First-principles data

Calculations on a freestanding ZrO2 membrane with (011) faces and 8 cation layers, derived from the centrosymmetric Pbcn polymorph (indexed with a = 5.0 Å, b = 5.6 Å, c = 5.2 Å, no adsorbates) with LDA on r2SCAN+rVV10 geometries (remark: not checked against measurements) yield an E(parent bulk) − E(monoclinic P21/c bulk) of 198.1 meV per cation.
With LDA on r2SCAN+rVV10 geometries, we obtain for a free-standing (101) film of 8 cation layers cut from polar orthorhombic (Pca21) HfO2 (polar axis c, with 2 × (O replaced by 2 F) on each face per 36 Å² cell) (remark: not checked against measurements) an E(parent bulk) − E(monoclinic P21/c bulk) of 48.6 meV per cation.